formula, space group, case, functional, remark, formation energy [eV/atom]
Pd2Ge3, "P63/mmc, hexagonal", -, hybrid DFT (HSE06), -, -0.32
LaAuGe, "P63mc, hexagonal", -, SevenNet-l3i5 (machine-learned potential), -, -0.89
Mg2Zn3SSe4, "R3m, rhombohedral", -, DFT-PBEsol, -, -0.89
Li2HgGeS3Se, "P1, triclinic", "ordered, space group P1, 50% unlike pairs", DFT-PBEsol, -, -0.72
La2CoAg, "P21/m, monoclinic", -, MS-PBEl, doubtful: it includes the strain energy of another functional's geometry, -0.15
Ag2Cu3, "I4/mmm, tetragonal", -, DFT-PBEsol, -, 0.08
PdAuIn4, P4/mmm, -, PET-OMat-S (machine-learned potential), -, -0.34
Au2CdTe2, "P21/m, monoclinic", -, DFT (LDA), doubtful: it includes the strain energy of another functional's geometry, 0.08
RhIn2, "Fddd, orthorhombic", -, PET-MAD-S 1.6 (machine-learned potential), -, -0.43
Sb2S2Te, "I4/mmm, tetragonal", -, RPA@r2SCAN, -, -0.09
TaWS2Se2, P-3m1, -, HSE06+D3(BJ), -, -0.94
Cd2PbS3, "I4/mmm, tetragonal", -, r2SCAN-L, doubtful: it includes the strain energy of another functional's geometry, -0.67
Ti4Pd4Cu4Ga2AlIn, I-42m, -, DFT (LDA), doubtful: it includes the strain energy of another functional's geometry, -0.50
MnPdP, "P4/nmm, tetragonal", -, MACE-MPA-0 (machine-learned potential), -, -0.29
V3Co2, C2/c, -, DFT (r2SCAN), -, 0.06
Sr3Zr2Se7, "I4/mmm, tetragonal", -, GAM, -, -1.12
Ru7Pb3, "C2/m, monoclinic", -, DFT-PBEsol, -, 0.60
Nb3Pt4, "I4/mmm, tetragonal", -, RPA@r2SCAN, -, -0.65
BaRuCoO6, "P-31m, trigonal", -, DFT (r2SCAN), doubtful: it includes the strain energy of another functional's geometry, -1.51
RbZn4P3, "R-3m, rhombohedral", -, DFT-PBEsol, -, -0.28
CaYB2S6, "R-3, rhombohedral", -, WC, doubtful: it includes the strain energy of another functional's geometry, -1.03
CuFeBr2I2, C2, -, hybrid DFT (HSE06), -, -0.66
SrAg2GeS3Se, "P21, monoclinic", -, hybrid DFT (HSE06), -, -0.83
Ni4Au3In3, "P2/m, monoclinic", -, MACE-MPA-0 (machine-learned potential), -, -0.08
VCu, "Pm-3m, cubic", -, PET-OMat-S (machine-learned potential), -, 0.30
TiHf3S6Se2, "R-3m, rhombohedral", -, DFT-PBEsol, -, -1.46
HfZrSn2S4Se4, "C2/m, monoclinic", -, DFT (LDA), doubtful: it includes the strain energy of another functional's geometry, -1.00
MgGaAlSe2TeS, "P1, triclinic", "ordered, space group P1, 50% unlike pairs", DFT (r2SCAN), -, -0.97
Ca2MgAg4Cd3, "P-4m2, tetragonal", -, hybrid DFT (HSE06), -, -0.19
Y3ZrO, "Pm-3m, cubic", -, SevenNet-l3i5 (machine-learned potential), -, -1.10
Ca2Au2Ag3, "C2/m, monoclinic", -, BEEF-vdW, -, -0.46
TiCu2Zn, "P4/mmm, tetragonal", -, DFT (r2SCAN), doubtful: it includes the strain energy of another functional's geometry, -0.08